First-principles data

Crystal, Symmetry, System, Method, Remark, Result
trigonal MgZn7O8, No. 156, -, HSE06, -, phonon thermal conductivity in the direction of highest conductivity at 300 K from HSE06 Boltzmann transport calculations 37.09 W/(m K)
tetragonal LiMg2AlSe4, No. 121, temperature: 300, HSE06, -, "phonon thermal conductivity in the direction of highest conductivity at 300 K from HSE06 Boltzmann transport calculations 13.16 W/(m K); κL,avg (300 K, isotopically pure, BTE, HSE06) 11.80 W/(m K); 4ph share of the total scattering rate of heat-carrying phonons at 300 K (HSE06 phonon BTE) 12.1 %; phonon MFP at 50% of cumulative κL at 300 K from the HSE06 Boltzmann transport equation 116.5 nm; HSE06 lattice thermal conductivity in the a direction at 300 K from the phonon BTE 10.27 W/(m K); lattice thermal conductivity along the b axis at 300 K from the Boltzmann transport equation with HSE06 10.27 W/(m K)"
monoclinic sodium cuprate(III), No. 12, temperature: 300, HSE06, -, "phonon thermal conductivity in the direction of highest conductivity at 300 K from HSE06 Boltzmann transport calculations 39.30 W/(m K); κL,avg (300 K, isotopically pure, BTE, HSE06) 17.26 W/(m K); 4ph share of the total scattering rate of heat-carrying phonons at 300 K (HSE06 phonon BTE) 16.7 %; phonon MFP at 50% of cumulative κL at 300 K from the HSE06 Boltzmann transport equation 20.5 nm; HSE06 lattice thermal conductivity in the a direction at 300 K from the phonon BTE 4.50 W/(m K); lattice thermal conductivity along the b axis at 300 K from the Boltzmann transport equation with HSE06 39.30 W/(m K)"
orthorhombic Ba2CaBi2, No. 62, temperature: 300, HSE06, -, "phonon thermal conductivity in the direction of highest conductivity at 300 K from HSE06 Boltzmann transport calculations 0.46 W/(m K); κL,avg (300 K, isotopically pure, BTE, HSE06) 0.37 W/(m K); 4ph share of the total scattering rate of heat-carrying phonons at 300 K (HSE06 phonon BTE) 18.0 %; phonon MFP at 50% of cumulative κL at 300 K from the HSE06 Boltzmann transport equation 6.9 nm; HSE06 lattice thermal conductivity in the a direction at 300 K from the phonon BTE 0.29 W/(m K); lattice thermal conductivity along the b axis at 300 K from the Boltzmann transport equation with HSE06 0.46 W/(m K)"
orthorhombic ZnGeN2, Pna21, temperature: 300, HSE06, -, "phonon thermal conductivity in the direction of highest conductivity at 300 K from HSE06 Boltzmann transport calculations 68.21 W/(m K); κL,avg (300 K, isotopically pure, BTE, HSE06) 69.79 W/(m K); 4ph share of the total scattering rate of heat-carrying phonons at 300 K (HSE06 phonon BTE) 3.4 %; phonon MFP at 50% of cumulative κL at 300 K from the HSE06 Boltzmann transport equation 463.1 nm; HSE06 lattice thermal conductivity in the a direction at 300 K from the phonon BTE 62.67 W/(m K); lattice thermal conductivity along the b axis at 300 K from the Boltzmann transport equation with HSE06 63.48 W/(m K)"
rhombohedral AlV(BO3)2, No. 148, "temperature: 300, grain: 20", HSE06, without scattering by spins, "phonon thermal conductivity in the direction of highest conductivity at 300 K from HSE06 Boltzmann transport calculations 34.39 W/(m K); κL,avg (300 K, isotopically pure, BTE, HSE06) 33.55 W/(m K); HSE06 lattice thermal conductivity in the a direction at 300 K from the phonon BTE 34.39 W/(m K); lattice thermal conductivity along the b axis at 300 K from the Boltzmann transport equation with HSE06 34.39 W/(m K); phonon thermal conductivity along c at 300 K from Boltzmann transport calculations with the HSE06 hybrid functional 30.91 W/(m K)"
monoclinic SnW2O8, No. 13, -, HSE06, -, phonon thermal conductivity in the direction of highest conductivity at 300 K from HSE06 Boltzmann transport calculations 10.67 W/(m K)
monoclinic chromium difluoride, No. 14, temperature: 300, HSE06, without scattering by spins, "phonon thermal conductivity in the direction of highest conductivity at 300 K from HSE06 Boltzmann transport calculations 9.74 W/(m K); κL,avg (300 K, isotopically pure, BTE, HSE06) 5.65 W/(m K); HSE06 lattice thermal conductivity in the a direction at 300 K from the phonon BTE 6.50 W/(m K); lattice thermal conductivity along the b axis at 300 K from the Boltzmann transport equation with HSE06 5.13 W/(m K); phonon thermal conductivity along c at 300 K from Boltzmann transport calculations with the HSE06 hybrid functional 4.22 W/(m K)"
trigonal GaSiO3, No. 162, -, HSE06, -, phonon thermal conductivity in the direction of highest conductivity at 300 K from HSE06 Boltzmann transport calculations 50.75 W/(m K); κL enhancement of the isotopically pure crystal over natural abundance at 300 K in HSE06 1.3 %
Al6TeO12, R-3, temperature: 300, HSE06, -, "phonon thermal conductivity in the direction of highest conductivity at 300 K from HSE06 Boltzmann transport calculations 23.30 W/(m K); κL,avg (300 K, isotopically pure, BTE, HSE06) 21.99 W/(m K); 4ph share of the total scattering rate of heat-carrying phonons at 300 K (HSE06 phonon BTE) 1.8 %; phonon MFP at 50% of cumulative κL at 300 K from the HSE06 Boltzmann transport equation 66.9 nm; HSE06 lattice thermal conductivity in the a direction at 300 K from the phonon BTE 20.93 W/(m K); lattice thermal conductivity along the b axis at 300 K from the Boltzmann transport equation with HSE06 20.93 W/(m K)"
rhombohedral calcium hafnate, No. 148, temperature: 300, HSE06, -, "phonon thermal conductivity in the direction of highest conductivity at 300 K from HSE06 Boltzmann transport calculations 10.11 W/(m K); κL,avg (300 K, isotopically pure, BTE, HSE06) 9.33 W/(m K); 4ph share of the total scattering rate of heat-carrying phonons at 300 K (HSE06 phonon BTE) 3.6 %; phonon MFP at 50% of cumulative κL at 300 K from the HSE06 Boltzmann transport equation 75.2 nm; HSE06 lattice thermal conductivity in the a direction at 300 K from the phonon BTE 10.11 W/(m K); lattice thermal conductivity along the b axis at 300 K from the Boltzmann transport equation with HSE06 10.11 W/(m K)"
TlBiO3, R3c, temperature: 300, HSE06, -, "phonon thermal conductivity in the direction of highest conductivity at 300 K from HSE06 Boltzmann transport calculations 2.41 W/(m K); κL,avg (300 K, isotopically pure, BTE, HSE06) 2.33 W/(m K); 4ph share of the total scattering rate of heat-carrying phonons at 300 K (HSE06 phonon BTE) 12.6 %; phonon MFP at 50% of cumulative κL at 300 K from the HSE06 Boltzmann transport equation 15.8 nm; HSE06 lattice thermal conductivity in the a direction at 300 K from the phonon BTE 2.41 W/(m K); lattice thermal conductivity along the b axis at 300 K from the Boltzmann transport equation with HSE06 2.41 W/(m K)"